Crystal & Symmetry & System & Method & Remark & Log10 of the vacancies per host atom needed to trap half of the N (100 °C) & Log10 of the vacancies per host atom needed to trap half of the N (400 °C) & Log10 of the vacancies per host atom needed to trap half of the N (800 °C) \\
\hline
TaC & Fm-3m & N trapped at a vacancy of Ta & r2SCAN+rVV10 on rescaled r2SCAN geometries & not checked against measurements & -39.4 & -22.4 & -14.5 \\
tetragonal titanium trialuminide & I4/mmm, #139 & one N atom captured by the Al monovacancy, lowest-energy Al site & DFT (r2SCAN) & not checked against measurements & -15.0 & -8.7 & -5.7 \\
hexagonal ruthenium & P6$_3$/mmc, #194 & N–vacancy complex & RPBE on rescaled r2SCAN geometries & not checked against measurements & -16.3 & -9.2 & -5.9 \\
cubic AlIr & Pm$\bar{3}$m, #221 & one N atom captured by the Al monovacancy & PBEsol on rescaled r2SCAN geometries & not checked against measurements; the real crystal is probably full of vacancies, unlike this ideal one & -1.5 & -0.9 & -0.6 \\
cubic iron & Im$\bar{3}$m, #229 & N–vacancy complex, spin-polarized, FM order & RPBE & not checked against measurements & -9.8 & -5.5 & -3.6 \\
IrSi & Pnma & N trapped at a vacancy of Ir & PBEsol on rescaled r2SCAN geometries & not checked against measurements & -24.5 & -13.7 & -8.8 \\
orthorhombic nickel monosilicide & Pnma, #62 & one N atom captured by the Si monovacancy & DFT (r2SCAN) & not checked against measurements & -9.7 & -5.6 & -3.7 \\
cubic tungsten & Im$\bar{3}$m, #229 & N–vacancy complex & r2SCAN+rVV10 on rescaled r2SCAN geometries & not checked against measurements & -36.6 & -20.4 & -12.9 \\
Co & P63/mmc & N trapped at a vacancy, ferromagnetic & r2SCAN on rescaled RPBE geometries & not checked against measurements; this functional tends to overestimate metals' moments & -7.7 & -4.6 & -3.2 \\
tetragonal titanium aluminide & P4/mmm, #123 & one N atom captured by the Al monovacancy & PBEsol on rescaled r2SCAN geometries & not checked against measurements; run without spin, though r2SCAN would give the crystal moments & -9.3 & -5.4 & -3.6 \\
cubic trinickel silicide & Pm$\bar{3}$m, #221 & one N atom captured by the Ni monovacancy & DFT (r2SCAN) & not checked against measurements & -13.0 & -7.6 & -5.2 \\
cubic scandium trialuminide & Pm$\bar{3}$m, #221 & one N atom captured by the Al monovacancy & DFT (r2SCAN) & not checked against measurements & -9.9 & -5.8 & -3.8 \\
PtAl2 & Fm-3m & N trapped at a vacancy of Al & PBEsol on rescaled r2SCAN geometries & not checked against measurements; a lower, broken-up form of the interstitial isn't counted & -15.4 & -8.7 & -5.6 \\
cubic platinum & Fm$\bar{3}$m, #225 & N–vacancy complex & RPBE on rescaled r2SCAN geometries & not checked against measurements; run without spin, though r2SCAN would give the crystal moments; a site further from the vacancy may bind it more & -2.1 & -1.7 & -1.5 \\
cubic rhodium & Fm$\bar{3}$m, #225 & N–vacancy complex & PBEsol on rescaled r2SCAN geometries & not checked against measurements & -13.7 & -7.9 & -5.2 \\
cubic copper & Fm$\bar{3}$m, #225 & N–vacancy complex & RPBE on rescaled r2SCAN geometries & not checked against measurements & -5.0 & -3.2 & -2.3 \\
orthorhombic titanium disilicide & Fddd, #70 & one N atom captured by the Ti monovacancy & RPBE on rescaled r2SCAN geometries & not checked against measurements & -9.6 & -5.6 & -3.8 \\